elemental fluorine (C2/m) / HSE06+D3(BJ) / computed energy band gap: 6.6 eV